Simulation summary

With r2SCAN meta-GGA, we obtain for the (001) surface of LiNbWO6 in P-421m (ending in Li over 2 O) a change in distance of the outermost Li atoms from the slab midplane on relaxation of -0.24 Å. With r²SCAN+rVV10, we obtain for the (001) surface of Ag3SnSe2S2 in C2 (ending in half a plane of Ag over Se) a change in distance of the outermost Ag atoms from the slab midplane on relaxation of -1.11 Å. Calculations on the RhNb (101) surface in Pmma, orthorhombic (terminated by Rh over Nb) with r2SCAN meta-GGA yield a change in distance of the outermost Rh atoms from the slab midplane on relaxation of -0.17 Å. Calculations on the FeNdSi (001) surface in P4/nmm, tetragonal (terminated by Nd over Si) with r2SCAN meta-GGA yield a change in distance of the outermost Nd atoms from the slab midplane on relaxation of -0.08 Å. Calculations on the NiHoSi2 (131) surface in Cmcm, orthorhombic (terminated by Ni over Si) with r2SCAN meta-GGA yield a change in distance of the outermost Ni atoms from the slab midplane on relaxation of -0.30 Å. Calculations on the (110) surface of clinopyroxene MgGeO3 in C2/c (ending in O over Mg) with r2SCAN meta-GGA yield a change in distance of the outermost O atoms from the slab midplane on relaxation of 0.05 Å. Calculations on the (0001) surface of CrBr3 in R-3 (ending in 3 Br over 2 Cr) with r²SCAN+U+rVV10 yield a change in distance of the outermost Br atoms from the slab midplane on relaxation of 0.02 Å. With r2SCAN meta-GGA, we obtain for the (100) surface of RhZn13 in C2/m (ending in Zn over 2 Zn) a change in distance of the outermost Zn atoms from the slab midplane on relaxation of -0.26 Å. With r2SCAN meta-GGA, we obtain for the SnZnLa2O6 (10-14) surface in R-3, rhombohedral (terminated by 2 O over La2ZnSnO2) a change in distance of the outermost O atoms from the slab midplane on relaxation of -0.19 Å. Calculations on the orthorhombic AlPdY (101) surface (terminated by YPd over Y) with r2SCAN meta-GGA yield a change in distance of the outermost Pd atoms from the slab midplane on relaxation of -0.24 Å and a change in distance of the outermost Y atoms from the slab midplane on relaxation of -0.10 Å. With r²SCAN+rVV10, we obtain for the (001) surface of C2H4LiO5P in P21/c (ending in H over LiO) a change in distance of the outermost H atoms from the slab midplane on relaxation of -0.03 Å. With r2SCAN meta-GGA, we obtain for the VTa9O25 (120) surface in I-4, tetragonal (terminated by O over O, O and O) a change in distance of the outermost O atoms from the slab midplane on relaxation of 0.13 Å. Calculations on the α-SrSiO3 (110) surface (terminated by half a layer of Sr over O) with r2SCAN meta-GGA yield a change in distance of the outermost Sr atoms from the slab midplane on relaxation of -0.19 Å. Calculations on the (11-1) surface of Cu(OH)F in P21/c (ending in F over Cu) with r²SCAN+rVV10 yield a change in distance of the outermost F atoms from the slab midplane on relaxation of -0.10 Å. With r2SCAN meta-GGA, we obtain for the PbBa (001) surface in Cmcm, orthorhombic (terminated by half a layer of PbBa over PbBa) a change in distance of the outermost Ba atoms from the slab midplane on relaxation of -0.13 Å and a change in distance of the outermost Pb atoms from the slab midplane on relaxation of -0.23 Å. With r2SCAN meta-GGA, we obtain for the NaS2 (110) surface in I-42d, tetragonal (terminated by S over 2 S) a change in distance of the outermost S atoms from the slab midplane on relaxation of 0.03 Å.